| Compound | Case | Theory | Remark | Result |
|---|---|---|---|---|
| elementary step IrCl(CO)3* → Ir(CO)3* + Cl* on Cl-covered Ir(111) with 6.8 preadsorbed Cl atoms per nm² | slab area 1.03 × 10⁻¹⁴ cm² per cell | rev-vdW-DF2 | this method missed its lab check on clean surfaces' barriers; the barrier may be too high, as the path starts above the reactants' lowest state; the saddle has no imaginary mode on a rigid slab | activation energy from the adsorbed reactant 0.57 eV; E_a,app (from the gas-phase reactant) -1.15 eV; TS energy shift, covered minus clean surface, gas-referenced 2.04 eV |
| reaction Ru(EtCp)(dmpd)* → Ru(CH3C(CH2)CHC(CH2)CH2)(EtCp)* + H* on Ru(10-15) precovered with 5.9 NH per nm² | 1.69 nm² cell, dmpd: 2,4-dimethylpentadienyl | RPBE//rev-vdW-DF2 | the layer rearranges into a higher form than its reference, and a lower one may exist; the barrier may be far too high, as the path may not begin at the reactant's lowest pose; the search may have missed a lower arrangement of the layer; the reactant is unbound in this method, so this means little | activation energy from the adsorbed reactant 2.02 eV |
| H abstraction from the hfac ligand, Rh(hfac)(CO)2* → Rh(CF3C(O)CC(CF3)O)(CO)2* + H*, on B-covered Rh(111) (23.5 nm⁻²) | 1.57 nm² cell, hfac: hexafluoroacetylacetonate | RPBE//rev-vdW-DF2 | the surface itself rearranges; the layer has a lower arrangement that the search missed; the barrier may be too high, as the path starts above the reactants' lowest state; the layer rearranges into a higher form than its reference, and a lower one may exist; the search may have missed a lower arrangement of the layer; only an estimate, as no saddle converged | activation energy from the adsorbed reactant 2.14 eV |